1. cubic cobalt digermanide (Fm-3m), on the lattice of CoSi2: GGA-PBEsol (remark: without LO-TO splitting) highest phonon wavenumber at q = 0 (without LO–TO splitting) 312 1/cm
2. ScGaAlN3 (I4mm): r²SCAN (remark: without LO-TO splitting) highest phonon wavenumber at q = 0 (without LO–TO splitting) 743 1/cm
3. tetragonal TiAg2 (I4/mmm): GGA-PBEsol (remark: without LO-TO splitting) highest phonon wavenumber at q = 0 (without LO–TO splitting) 225 1/cm
4. cubic HgYAuGa (F-43m): HSE (remark: without LO-TO splitting) highest phonon wavenumber at q = 0 (without LO–TO splitting) 162 1/cm
5. rhombohedral In5Ga2P5As2 (R3m), at 2 GPa: HSE (remark: without LO-TO splitting) highest phonon wavenumber at q = 0 (without LO–TO splitting) 382 1/cm
6. Al3P2As (P3m1), at 3 GPa: GGA-PBEsol (remark: without LO-TO splitting) highest phonon wavenumber at q = 0 (without LO–TO splitting) 452 1/cm
7. HgZn4Te5 (R3m), at 1 GPa: Stillinger-Weber (force field) (remark: without LO-TO splitting) highest phonon wavenumber at q = 0 (without LO–TO splitting) 280 1/cm
8. Ba2GeSe4 (P21/m): r²SCAN (remark: without LO-TO splitting) highest phonon wavenumber at q = 0 (without LO–TO splitting) 289 1/cm
9. cubic LiIrGa2 (Fm-3m): PET-OMAD-S (machine-learned potential) (remark: without LO-TO splitting) highest phonon wavenumber at q = 0 (without LO–TO splitting) 369 1/cm
10. FeB2 (Pnma): r²SCAN (remark: without LO-TO splitting) highest phonon wavenumber at q = 0 (without LO–TO splitting) 948 1/cm
11. K2HgSnTe4 (I-42m): GGA-PBEsol (remark: without LO-TO splitting) highest phonon wavenumber at q = 0 (without LO–TO splitting) 182 1/cm
12. Cu2Ge (Fm-3m): WC (remark: without LO-TO splitting) highest phonon wavenumber at q = 0 (without LO–TO splitting) 216 1/cm
13. cubic CuNiP (F-43m): PET-OMat-S (machine-learned potential) (remark: without LO-TO splitting) highest phonon wavenumber at q = 0 (without LO–TO splitting) 318 1/cm
14. trigonal Sr3SSe2 (P-3m1): optB86b-vdW (remark: without LO-TO splitting) highest phonon wavenumber at q = 0 (without LO–TO splitting) 233 1/cm
15. Na2PbSe2 (P-3m1): PET-OMAD-S (machine-learned potential) (remark: without LO-TO splitting) highest phonon wavenumber at q = 0 (without LO–TO splitting) 193 1/cm
16. trigonal Mg3Zn3S4Se2 (P3m1): PET-MAD-S 1.6 (machine-learned potential) (remark: without LO-TO splitting) highest phonon wavenumber at q = 0 (without LO–TO splitting) 407 1/cm